compound, space group, system, functional, result
Ta₃WIr₄, Pmmm, "Cu_Ir defect (next to 4 Ir and 8 Ta), 1 of 16 replaced", PBEsol, density of states N(E) averaged over approximately E_F ± 0.4 eV 0.634 states/eV per atom
Ba₂Sr₃InGa₅, P-6m2, -, r2SCAN, density of states N(E) averaged over approximately E_F ± 0.4 eV 0.583 states/eV per atom
Ta2Se, P4/nmm, "Rh substituting for Ta (14-fold site), 1 in 16", optB88-vdW, density of states N(E) averaged over approximately E_F ± 0.4 eV 0.645 states/eV per atom
Zr3AlC2 MAX phase, P63/mmc, "Hg substituting for Al, 1 in 6", PBEsol, density of states N(E) averaged over approximately E_F ± 0.4 eV 0.358 states/eV per atom
TiPt₄Se₈Te₂, P3m1, "neutral Cuᵢ defect, 45-atom simulation cell", r2SCAN, density of states N(E) averaged over approximately E_F ± 0.4 eV 0.326 states/eV per atom; spin polarisation of the electronic states near the Fermi level 20.72 %; total spin magnetic moment of the cell 1.073 μB; highest spin moment of any atom 0.374 μB
Y₃Ta₆ON₁₁, Amm2, two solute atoms near each other, r2SCAN, density of states N(E) averaged over approximately E_F ± 0.4 eV 0.180 states/eV per atom; pair interaction energy E_int (negative values indicate attraction) 0.062 eV
Zr2Pt3NiSi4, P-4m2, "Zn substituting for Ni, 1 in 4", HSE06, density of states N(E) averaged over approximately E_F ± 0.4 eV 0.234 states/eV per atom
kotulskite (PdTe), P63/mmc, "Hf substituting for Pd, 1 in 16", PBEsol, density of states N(E) averaged over approximately E_F ± 0.4 eV 0.536 states/eV per atom
Sr₂PtZn₃Ge₄, P-4m2, -, HSE06, density of states N(E) averaged over approximately E_F ± 0.4 eV 0.300 states/eV per atom
CuAgAl₁₂, C2/m, -, PBEsol, "density of states N(E) averaged over approximately E_F ± 0.4 eV 0.369 states/eV per atom; energy of mixing ΔE_mix (reference states: AgAl₆ and CuAl₆, both in space group R-3m) 5.026 meV/atom"
Hf₂Zr₅NbN₈, P2/m, "Bi_Hf defect, 1 of 4 replaced", r2SCAN+SOC, density of states N(E) averaged over approximately E_F ± 0.4 eV 0.297 states/eV per atom
YSi₃, I4/mmm, "Ti_Y defect (site 2 of 2), 12.5% Ti doping", HSE06, density of states N(E) averaged over approximately E_F ± 0.4 eV 0.334 states/eV per atom